Simulation summary

ordered Ga₀.₂₅Al₀.₇₅Sb in P4̄3m, No. 215 / r2SCAN+rVV10 and r2SCAN / electron Frohlich coupling 0.064 / electron polaron binding 2.3 meV / electron polaron mass 0.13 m_e / hole Frohlich coupling 0.112 / hole polaron binding 4.1 meV / hole polaron mass 0.38 m_e
MnIn₂F₆ in P1̄, No. 2, 300 K / r2SCAN+U / lattice thermal conductivity within one 100 nm grain (a) 1.4 W/(m K) / lattice thermal conductivity within one 100 nm grain (b) 1.6 W/(m K) / lattice thermal conductivity within one 100 nm grain (c) 1.7 W/(m K)